Simulation summary

When an O atom (bonded to 2 Ga and 1 Zn; 3.00 Å from the defect) at an O vacancy (charge +2; the missing O was bonded to 2 Ga and 3 Zn; nearest metals Zn at 2.1 Å, Ga at 2.2 Å, Zn at 2.4 Å, Zn at 2.4 Å and Ga at 2.8 Å) in InGaZnO4 (amorphous, low density, 5.53 g/cm³) is calculated with r2SCAN meta-GGA (remark: such values missed their lab check; a learned potential made the glass; includes a lasting rearrangement of the glass), the ¹⁷O quadrupolar coupling constant C_Q is 4.70 MHz and the asymmetry parameter η of the electric field gradient tensor is 0.56.